| compound | symmetry | system | functional | result | experiment |
|---|---|---|---|---|---|
| VWO$_4$ | P$\bar{1}$ | - | r2SCAN+U | bulk modulus B$_0$ 220 GPa | - |
| DyHS | P63/mmc | - | r2SCAN+rVV10 with independent particles and HSE06's gap, where absorption reaches 1 per μm | optical absorption edge taken at α = 1 μm⁻¹ 2.91 eV | - |
| Pt2US4 | I41/a | - | r2SCAN meta-GGA | volume 19.7 Å³ per atom | - |
| Cu3Si | I4/mmm | - | GGA-PBEsol | formation enthalpy -0.10 eV per atom | Cu3Si (phase not stated): formation enthalpy = -13.6 kJ/mol, or -0.0352 eV/atom |
| Ba8Pd3Pt2 | C2/m | - | Ziman's formula (on r2SCAN's electron-phonon coupling, with PBEsol's spin-orbit correction) | d ln ρ$_e$-ph/dT at T = 300 K (r2SCAN, SOC-corrected where applicable) 0.338 % per K | - |
| MgB$_2$C | Amm2 | - | r2SCAN meta-GGA | D$_{calc}$ 2.53 g cm⁻³; energy relative to competing phases 138 meV atom⁻¹; cohesive energy 5.50 eV per atom; electronic density of states at the Fermi level N(E$_F$) 0.14 per eV per atom | - |
| bcc SF6 | Im-3m | (211) surface | r2SCAN+rVV10 | IP 10.59 eV | - |
| Y$_7$ZrW$_4$N$_{16}$ | R$\bar{3}$m | (0001) surface | r2SCAN meta-GGA | surface energy σ 1.39 J/m² | - |